First-principles data

formula  system  functional  mean Zr bond length in the bulk-like region of a domain [Å]  mean Zr bond length at the domain wall [Å]  mean bond length about Zr atoms at the energy maximum along the wall-migration path [Å]
180° domain wall of (100) orientation in ZrO2 in its polar orthorhombic Pca2_1 structure  with the tetragonal pattern reversed and the polar layers in register, at -1% biaxial strain across the polar axis  r2SCAN+rVV10  2.151  2.163  2.153